First-principles data

[DFT-PBEsol] Mo3Co2Cu3 (space group R32): energy of formation = 0.3 eV/atom
[rev-vdW-DF2] NbMo2Se4Te2 (space group P-6m2): energy of formation = -0.5 eV/atom
[mBEEF] LuScGa2O6 (space group P-3) (remark: doubtful: it includes the strain energy of another functional's geometry): energy of formation = -3.0 eV/atom
[DFT-PBEsol] CdZn4O5 (space group I4/mmm): energy of formation = -1.3 eV/atom
[DFT-PBEsol] Zr3Ru2Cu (space group P4/mmm): energy of formation = -0.5 eV/atom
[rev-vdW-DF2] Fe3Au2 (space group P4/mmm) (remark: doubtful: it includes the strain energy of another functional's geometry): energy of formation = 0.2 eV/atom
[DFT-r2SCAN] kesterite ZnCu2GeSe4: energy of formation = -0.4 eV/atom
[WC] Ni3Se2 (space group Cmcm) (remark: doubtful: it includes the strain energy of another functional's geometry): energy of formation = -0.2 eV/atom; vs experimental value: Ni3Se2 (R32): formation enthalpy = -179.5 kJ/mol (298.15 K, direct reaction calorimetry)
[mBEEF] WMo2S4Se2 (space group P3m1) (remark: doubtful: it includes the strain energy of another functional's geometry): energy of formation = -0.7 eV/atom
[DFT-PBEsol] GaAl3SbPAs2 (space group Imm2), Imm2 order with 100% unlike pairs: energy of formation = -0.3 eV/atom
[DFT-HSE06] Ta2Ir5RuGe4 (space group I4/mmm): energy of formation = -0.4 eV/atom
[MACE-MPA-0 (machine-learned potential)] MgCdZn2S4 (space group I-4m2): energy of formation = -0.7 eV/atom
[rVV10] FePdSb (space group P4/nmm): energy of formation = -0.1 eV/atom
[r2SCAN+D3(BJ)] VN2S6 (space group R3): energy of formation = 0.1 eV/atom
[DFT (LDA)] LaGe2BiO6 (space group R-3m) (remark: doubtful: it includes the strain energy of another functional's geometry): energy of formation = -1.6 eV/atom
[vdW-DF-cx] Ti4Ru5Al (space group P4/mmm) (remark: doubtful: it includes the strain energy of another functional's geometry): energy of formation = -0.8 eV/atom